{"compound": "triclinic BiIn3Sb2Te9", "space_group": "P1, triclinic", "system": "neutral point defect v(Te) (site 3 of 9), 30-atom cell", "method": "r2SCAN+D3(BJ)", "mean outward displacement of first-shell atoms from the defect site [Å]": 0.146, "maximum atomic displacement in the host lattice [Å]": 0.289}
{"compound": "Ti4MnAu3", "space_group": "P4/mmm", "system": "neutral Au-on-Ti antisite (13-fold site), 32-atom cell", "method": "PBEsol", "mean outward displacement of first-shell atoms from the defect site [Å]": 0.038, "maximum atomic displacement in the host lattice [Å]": 0.102}
{"compound": "rhombohedral P3SSc8Te3", "space_group": "R-3m, rhombohedral", "system": "neutral point defect v(P), 30-atom cell", "method": "r²SCAN", "mean outward displacement of first-shell atoms from the defect site [Å]": 0.003, "maximum atomic displacement in the host lattice [Å]": 0.043}
{"compound": "Nb3V2C2N3", "space_group": "P3m1", "system": "neutral N vacancy (next to 3 Nb and 3 V), 40-atom cell", "method": "r²SCAN", "mean outward displacement of first-shell atoms from the defect site [Å]": 0.044, "maximum atomic displacement in the host lattice [Å]": 0.114}
{"compound": "CrS2", "space_group": "R3m", "system": "neutral Cr vacancy, 48-atom cell", "method": "rVV10", "mean outward displacement of first-shell atoms from the defect site [Å]": -0.067, "maximum atomic displacement in the host lattice [Å]": 0.092}
{"compound": "tetragonal Al4MnPt3Y2", "space_group": "P-4m2, tetragonal", "system": "neutral point defect Mn(Pt) (4-fold site), 30-atom cell", "method": "r²SCAN", "mean outward displacement of first-shell atoms from the defect site [Å]": 0.062, "maximum atomic displacement in the host lattice [Å]": 0.074}
{"compound": "trigonal HfPdSi", "space_group": "P31m, trigonal", "system": "neutral point defect Pd(Si) (next to 3 Hf and 6 Pd), 27-atom cell", "method": "r²SCAN", "mean outward displacement of first-shell atoms from the defect site [Å]": 0.053, "maximum atomic displacement in the host lattice [Å]": 0.156}
{"compound": "Ti2CoAl2", "space_group": "I4mm", "system": "neutral Al vacancy (4-fold site), 25-atom cell", "method": "r²SCAN", "mean outward displacement of first-shell atoms from the defect site [Å]": 0.004, "maximum atomic displacement in the host lattice [Å]": 0.069}